LDA gives the (100) CuMgBa surface in P4/nmm (10.8 Å film) a DOS near EF (about ±0.2 eV) of 0.791 states/eV per atom.